Simulation summary

Compound  Case  Method  Remark  Result
B on Si's site with added H near the interface of pseudomorphic Si0.75Ge0.25 on Si(001)  distance from interface 1 into the Si0.75Ge0.25: 3.4 Å  DFT (r2SCAN)  one site in one model; not checked against measurements  passivation reaction energy relative to H2 molecules, with the Fermi level at Si0.75Ge0.25 midgap (negative if exothermic) 0.74 eV
P_Si–H complex near the Si(001)/SiO2 interface  7.8 Å deep in Si, measured from interface 1  hybrid DFT (HSE06)  one site in one model; the passivant doesn't stay bonded at the defect; not checked against measurements  passivation reaction energy referenced to molecular H2 (EF at Si mid-gap, negative = exothermic) 1.18 eV